compound, symmetry, case, functional, remark, result
MeSH adsorbed on bare RuO2(110), -, molecularly adsorbed at 0.85 per nm², r²SCAN+rVV10, "the slab's magnetism is unchecked; the slab's magnetism is probably much exaggerated; at best metastable, as a reacted form is lower in r2SCAN+rVV10", shortest S(adsorbate)-Ru(surface) bond length 2.44 Å; shortest H···O hydrogen-bond distance (adsorbate S-H donor) 2.01 Å; largest-magnitude change in S-H bond length on adsorption (signed) 0.021 Å; largest-magnitude change in C-H bond length on adsorption (signed) 0.007 Å; largest-magnitude change in S-C bond length on adsorption (signed) -0.002 Å
N2O on an amorphous InGaZnO4 film surface with [OH] = 6.9 nm⁻², -, molecularly adsorbed at 0.86 per nm², HSE06-D3//r²SCAN+rVV10, "not checked against measurements; one small patch, and a learned potential made the glass; the surface is metastable, as it has a lower form", "adsorption energy, defined as E(adsorbate/surface) − E(surface) − E(free adsorbate) -0.37 eV"
Σ3 [1-10] asymmetric tilt grain boundary with (331)/(5 5 11) boundary planes in fcc Cu, -, -, RPBE, not checked against measurements, work of separation 2.35 J m-2
loss of H⁺ from the neutral complex [Ir(OH)3(H2O)3] to give [Ir(OH)4(H2O)2]⁻ in water, -, -, r²SCAN-D4/SMD//B3LYP-D4 with 12 explicit outer waters, the same calculation in ωB97M-V/SMD missed its lab check; the method's mean absolute error on like measurements is 2.6 log units, pK_a at 25 °C 7.7
"Ir(111), with a quarter layer of O in fcc hollows (2×2)", -, "N atom (bonded to 2 C, and to Ir of the surface) of intact adsorbed pyridine, coverage 0.98 per nm²", r²SCAN on r²SCAN+rVV10 geometries, "at best metastable, as a reacted form is lower", "ground-state Bader charge of N -1.24 e; net Bader charge of the core-ionized nitrogen atom, core-hole charge included -1.19 e; core-hole-induced increase in the adsorbate's Bader electron count (overestimates CT) 0.77"
reaction Ru(chd)* → Ru* + chd* on Ru(0001) precovered with 1.9 C6H6 per nm², -, "1.59 nm² cell, chd: 1,3-cyclohexadiene", RPBE//rev-vdW-DF2, the saddle is mainly another motion than the bond's breaking, barrier height from the adsorbed reactant to the transition state 2.98 eV; reverse activation energy relative to the separately adsorbed products 1.55 eV
"Se-doped GaN (P63mc, 2.08% of N sites substituted, 9.2×10²⁰ cm⁻³)", -, "neutral dopants in a periodic supercell, undoped r2SCAN lattice parameters, without SOC", HSE06 on r²SCAN geometries, this method missed its lab check, "Burstein–Moss shift of the undoped host at the same electron concentration in the rigid-band approximation 1.324 eV; optical mass m_opt of the unperturbed host bands filled to the same electron concentration 0.406 mₑ; unscreened ħω_p (undoped host, rigid bands, same electron concentration) 1.76 eV"
amorphous Ga2O3 (a-Ga2O3), -, "O atom (bonded to 3 Ga; 2.65 Å from the defect) (the higher in coupling of 2 such) at interstitial H (charge -1; as H on metal; nearest metals Ga at 1.6 Å, Ga at 2.8 Å, Ga at 2.9 Å, Ga at 3.0 Å and Ga at 3.2 Å)", r2SCAN, such values missed their lab check; a learned potential made the glass; usually not the lowest form at this charge, C_Q (e²qQ/h) of ¹⁷O 6.34 MHz; ηQ 0.18
zinc(II) oxide, -, "zinc-site phosphorus, +3 charge state, 1 × 10²⁰ defects per cm³, excluding phonon scattering by free carriers", HSE06 (partly with r²SCAN force constants) + T-matrix and Boltzmann transport, the same calculation in r2SCAN missed its lab check on dopants that give free carriers; the defect's scattering is probably a little low, "κL (⊥ c, 300 K) 23.9 W/(m K); c-axis lattice thermal conductivity κL at 300 K 23.8 W/(m K)"
gas-phase reaction Al(N(CH3)2)2(EtCp) → Al(cyclo[C(CH2)CHCHCHCH])(N(CH3)2)2 + CH3, -, -, a collision-limit estimate on ωB97M(2)//PBE0-D3(BJ) with Lindemann falloff, not checked against measurements, log10 of the upper limit to the rate constant in s⁻¹ at 300 °C in 100 Pa of N2 -10.4
amorphous In-Ga-Zn oxide (In:Ga:Zn = 2:1:1), -, "Zn atom (bonded to 5 O; 3.49 Å from the defect) at an O vacancy (charge 0; the missing O was bonded to 3 In and 1 Zn; nearest metals Zn at 1.7 Å, In at 1.8 Å, In at 2.2 Å, In at 2.6 Å and Zn at 3.5 Å)", r2SCAN, such values missed their lab check; a learned potential made the glass, C_Q(⁶⁷Zn) 9.4 MHz; ηQ 0.50
c-boron nitride, -, "boron-site copper, -2 charge state, 1 × 10²⁰ defects per cm³, excluding phonon scattering by free carriers", r²SCAN + T-matrix and Boltzmann transport, this method missed its lab check on dopants that give free carriers; the defect's scattering is probably a little low, mean phonon scattering rate at 3 THz due solely to defect-induced IFC changes 0.090 ns⁻¹; mean phonon scattering rate at 4 THz due solely to defect-induced IFC changes 0.29 ns⁻¹; mean phonon scattering rate at 6 THz due solely to defect-induced IFC changes 1.7 ns⁻¹; mean phonon scattering rate at 8 THz due solely to defect-induced IFC changes 7.2 ns⁻¹; mean phonon scattering rate at 12 THz due solely to defect-induced IFC changes 150 ns⁻¹; mean phonon scattering rate at 16 THz due solely to defect-induced IFC changes 160 ns⁻¹
an extra Pb atom in organosilicate glass (SiCOH) with two methyl groups to three Si, -, "charge +1, mean over cells' lowest sites", r2SCAN, this method missed its lab check; the glass is a bond-switching model, separation of the lead atom from its closest neighbor 2.64 Å
"hydroxylated α-cristobalite SiO2(101) (single silanols, 4.9 OH/nm²)", -, "C atom (in C4H13N2OZr; bonded to 3 H and N; C-N 1.45 Å) of the adsorbed product of the step O-Zr(NMe2)3* + H2O → O-Zr(NMe2)2(OH)* + HNMe2 (earlier: Zr(NMe2)4 binds at O-H and loses NMe2 as HNMe2), surface concentration Γ = 0.61 nm⁻²", r²SCAN+rVV10, the product may have lower forms, C–H bond length 1.10 Å; vertical distance above the highest heavy atom of the adsorbate-free surface 3.9 Å
a free-standing (001) film of 6 cation layers cut from tetragonal (P42/nmc) ZrO2, -, "indexed on a 3.6 × 3.6 × 5.2 Å cell, with 2 × (O replaced by NH) on each face per 26 Å² cell", HSE06 on r²SCAN+rVV10 geometries, this method missed its lab check; sensitive to the arrangement of H; the k-mesh can miss a band edge, "IP (bulk VBM, average of both sides) 6.81 eV"
*AlBr2Cl → *AlBrCl + *Br on Al3Ta(110) (Al-terminated), -, -, rev-vdW-DF2, this method puts whole depositions too far uphill, ΔE_rxn (species adsorbed separately) 0.38 eV
gas-phase reaction YCp2Me → YCp2 + Me, -, -, a collision-limit estimate on r²SCAN-D4//PBE0-D3(BJ), not checked against measurements, "maximum possible log10 k∞ at 200 °C, k∞ in s⁻¹ -11.9; maximum possible log10 k∞ at 300 °C, k∞ in s⁻¹ -6.7; maximum possible log10 k∞ at 400 °C, k∞ in s⁻¹ -3.1"
amorphous HfO2 with 6.7 OH/nm², -, "HfI4 adsorbed on a full inhibitor layer of aniline (bound by aniline + OH* → C6H6N* + H2O; 4.2 per nm²), supercell area of 1.19 nm²", HSE06-D3(BJ)//r²SCAN+rVV10, not checked against measurements; one patch of a glass that a learned potential made, "energy of molecular adsorption, with negative values meaning bound -0.84 eV"
SiF2CH3* → CH3* + SiF2* on Ni-terminated δ-Ni2Si(100) (b < a < c), -, -, RPBE//rev-vdW-DF2, not checked against measurements, ΔE_rxn (species adsorbed separately) 0.42 eV
gas-phase dissociative electron attachment e⁻ + CH2OMe → OCH3 + CH2⁻, -, parent molecule: methoxymethyl radical, r²SCAN-D4//ωB97X-D3(BJ), not checked against measurements, reaction threshold energy from thermochemistry at 0 K 3.37 eV
the gas-phase ligand exchange TiI4 + SiCl4 → TiClI3 + SiCl3I, -, -, ωB97M-V//ωB97X-D3(BJ), -, "transmission coefficient κ (Eckart tunneling, highest TS, 100 °C) 1; transmission coefficient κ (Eckart tunneling, highest TS, 200 °C) 1; transmission coefficient κ (Eckart tunneling, highest TS, 300 °C) 1; transmission coefficient κ (Eckart tunneling, highest TS, 400 °C) 1"
neutral Mo atom interacting with a neutral I atom in vacuum, -, "spin treatment: unrestricted, state: lowest found", scalar-relativistic r²SCAN, -, ⟨S²⟩ at 2.4 Å 8.78
the gas-phase dissociative electron attachment e⁻ + Al(SiMe3)Cl2 → Al(SiMe3)Cl + Cl⁻, -, -, CCSD(T)//ωB97X-D3(BJ), not checked against measurements, reaction threshold energy from thermochemistry at 0 K 1.51 eV
hexagonal aluminum nitride, "P63mc, No. 186", "I1 stacking fault on (0001), εzz = −3% (z ∥ plane normal), enthalpy at the corresponding fixed σzz, repeat distance 51 Å", HSE06 on r²SCAN geometries, not checked against measurements, calculated decrease in band gap 0.239 eV; ΔE_VBM (E_VBM minus that of the perfect crystal) 0.027 eV; conduction band minimum relative to that of the pristine bulk -0.211 eV; calculated band gap of the unfaulted crystal 5.702 eV
MnP-type PdSi, Pnma, "r2SCAN structure, axes b < a < c", PBEsol, -, mean Fermi velocity vF 7.89 ×10⁵ m/s
gallium(III) nitride, -, "tantalum interstitial migration, path: the lowest for long-range travel within one plane, charge +2", PBEsol, a rival form or path lies close; not checked against measurements, "volume of migration, defined as +∂Em/∂p 1.8 Å3"
the aqueous cleavage of the Si-O bond of SiF3-OSi(OSiH3)3 (a cluster model of SiO2) by HF2⁻, -, "3 further explicit waters, etchant at 1 mol/L, associative path", r²SCAN-D4/SMD//B3LYP-D4, "this method missed its lab check; rough, as its top isn't a saddle", largest free energy barrier at 25 °C measured from the reactants or any preceding minimum 20.9 kJ mol⁻¹; log10 of the Eyring rate constant per bond (s⁻¹) at 25 °C and 1 M etchant 9.1
gaseous Bi(NMe2)⁻, -, "doublet, anion of: (dimethylamido)bismuth", ωB97X-D3(BJ), -, net Hirshfeld charge on the Bi atom -0.54 e; net Hirshfeld charge on the dimethylamide ligand -0.46 e; Hirshfeld spin population on the Bi atom 0.89; NMe2 Hirshfeld spin population 0.12
"hydrogenated amorphous silicon carbide (a-SiC:H, 42 at.% H, Si40C44H60 cell)", -, "one N2 molecule, site of lowest insertion energy in one supercell, nearest atom of the unperturbed glass 2.27 Å from its center, tightest contact N–H 2.29 Å", r²SCAN on r²SCAN+rVV10 geometries, not checked against measurements; the glass is a bond-switching model, E(host + dissolved gas) − E(host) − E(free gas) 0.34 eV
AlI adsorbed on Mo(111), -, -, detailed balance with unit sticking on r²SCAN+rVV10//rev-vdW-DF2, the same calculation in rev-vdW-DF2 missed its lab check on binding energies, lg(k_des/s⁻¹) at T = 200 °C -30.4; lg(k_des/s⁻¹) at T = 300 °C -22.3; lg(k_des/s⁻¹) at T = 400 °C -16.6
dissociative electron attachment to gas-phase ReOF5 yielding ReOF4⁻ + F, -, -, ωB97M-V//ωB97X-D3(BJ), not checked against measurements; far from the other functionals, reaction threshold energy from thermochemistry at 0 K -0.37 eV
single Pt adatom on a pseudomorphic Ru overlayer two atomic layers thick on Pt(111), -, -, PBEsol, the same calculation in r2SCAN+rVV10 missed its lab check on metal adatoms; the added element's arrangement is assumed, "E_ads (vs. isolated atom, negative = bound) -5.965 eV"